DFT results

compound	symmetry	case	method	remark	result
wurtzite AlN	P63mc	C on N's site next to Li on Al's site, charge 0, spin 1/2, about Cs symmetry, nucleus: N with 4 Al at 1.88 to 1.92 Å, 3.3 Å from the atom with the most spin, mean of 2 alike	PBEsol on HSE06 geometries	this charge is never the stable one; the sign means little, as η is near 1	CQ(¹⁴N) -0.49 MHz
beta-Si3N4	P6_3/m	silicon–silicon complex (Si_N–Si_N), charge +1, spin 1/2, on the N site with 3 Si at a mean 1.73 Å and the N site with 3 Si at a mean 1.73 Å, about C3 symmetry, nucleus: N with 3 Si at 1.72 to 1.74 Å, 3.15 Å from the atom with the most spin, mean of 6 alike	r²SCAN on HSE06 geometries	this charge is never the stable one	CQ(¹⁴N) -2.02 MHz; site spin magnetisation (Voronoi-cell integration) 0.017 electrons
hexagonal BN	-	nitrogen–aluminum complex (N_B–Al_B), at the measured lattice, charge -1, spin 1/2, about C1 symmetry, nucleus: N with 2 B at 1.41 to 1.42 Å and 1 Al at 1.80 Å, 3.6 Å from the atom with the most spin	r²SCAN on HSE06 geometries	this charge is never the stable one; a lower, rearranged state exists	CQ(¹⁴N) -1.81 MHz; site spin magnetisation (Voronoi-cell integration) 0.008 electrons
wurtzite GaN	-	magnesium–beryllium complex (Mg_Ga–Be_Ga), charge -1, spin 1/2, about C1 symmetry, nucleus: N with 1 Be at 1.83 Å and 3 Ga at 1.94 to 1.96 Å, 2.79 Å from the atom with the most spin	r²SCAN on HSE06 geometries	the sign means little, as η is near 1	CQ(¹⁴N) -0.63 MHz